When Ru₄NiPd₃P₄ (space group P4̄3m, no. 215) is calculated with BEEF-vdW (remark: doubtful), the mean density of states in a window of roughly ±0.4 eV centred on E_F is 0.549 states/eV per atom. When SrCdIn (space group Imm2) is calculated with N12, the mean density of states in a window of roughly ±0.4 eV centred on E_F is 0.473 states/eV per atom. When ZrTi₃Ta₄Si₄ (space group Amm2, no. 38) is calculated with r2SCAN+SOC, the mean density of states in a window of roughly ±0.4 eV centred on E_F is 0.541 states/eV per atom. When Co₂ZrGe₂ (space group I4/mmm, no. 139) is calculated with BEEF-vdW, the mean density of states in a window of roughly ±0.4 eV centred on E_F is 0.741 states/eV per atom. When Ba₄Pd₄Te₃Se (space group Imm2, no. 44) (+2% (010) biaxial strain) is calculated with DFT-PBEsol, the mean density of states in a window of roughly ±0.4 eV centred on E_F is 0.081 states/eV per atom, the strain energy per atom is 9.747 meV per atom and the average in-plane stress (tensile positive) is 2.801 GPa. Measurements on unstrained MnPd (CuAuI type, P4/mmm) find an ordered moment of 4.4 μB (for Mn, 298 K, neutron diffraction). We ran DFT (r2SCAN) on L10 MnPd (space group P4/mmm) (-0.5% biaxial strain in the (001) plane) and found that its mean density of states in a window of roughly ±0.4 eV centred on E_F is 0.326 states/eV per atom, its highest zone-center phonon frequency of the computed cell is 213.4 cm-1, its largest local magnetic moment (spin contribution) is 4.238 μB, its strain energy per atom is 0.294 meV per atom and its average in-plane stress (tensile positive) is -0.582 GPa. When BAl5N4P2 (space group P3m1) is calculated with DFT (r2SCAN), the mean density of states in a window of roughly ±0.4 eV centred on E_F is 0.057 states/eV per atom. When AlRhNiZn (space group Imm2, no. 44) is calculated with HISS, the mean density of states in a window of roughly ±0.4 eV centred on E_F is 0.287 states/eV per atom. In the lab, unstrained MnN (θ, tetragonally distorted rocksalt, I4/mmm) shows an ordered moment of 3.3 μB (for Mn, 298 K, neutron powder diffraction). When theta-manganese mononitride (space group I4/mmm, no. 139) (+3% uniaxial strain parallel to [110]) is calculated with EV93, the mean density of states in a window of roughly ±0.4 eV centred on E_F is 0.356 states/eV per atom and the largest local magnetic moment (spin contribution) is 3.402 μB. We ran WC on HfCoNiIn (space group I4̄m2, no. 119) and found that its mean density of states in a window of roughly ±0.4 eV centred on E_F is 0.820 states/eV per atom, its spin polarization near the Fermi level is -8.34 % and its largest local magnetic moment (spin contribution) is 0.412 μB. We ran DFT (LDA) on Ni₅AuSn₆ (space group R3̄, no. 148) (at a pressure of 12 GPa) and found that its mean density of states in a window of roughly ±0.4 eV centred on E_F is 0.423 states/eV per atom. We ran DFT (LDA) on In4Sn4BiSb3 (space group P-43m) (remark: doubtful) and found that its mean density of states in a window of roughly ±0.4 eV centred on E_F is 0.488 states/eV per atom. We ran hybrid DFT (HSE06) on Sr₂Au₂Zn₃Si₃ (space group C2, no. 5) and found that its mean density of states in a window of roughly ±0.4 eV centred on E_F is 0.297 states/eV per atom and its highest zone-center phonon frequency of the computed cell is 267.5 cm-1. We ran DFT (r2SCAN) on Ti8Mo2CuNi (space group I4/mmm) and found that its mean density of states in a window of roughly ±0.4 eV centred on E_F is 1.365 states/eV per atom. We ran r2SCAN+rVV10 on Mn3WB8 (space group Fmmm) and found that its mean density of states in a window of roughly ±0.4 eV centred on E_F is 0.340 states/eV per atom, its spin polarization near the Fermi level is 28.27 % and its largest local magnetic moment (spin contribution) is 3.373 μB. When HfCoNiGa (space group Imm2, no. 44) is calculated with hybrid DFT (HSE06) (remark: doubtful: a missing or small moment may come from starting with too little spin, or none), the mean density of states in a window of roughly ±0.4 eV centred on E_F is 0.613 states/eV per atom.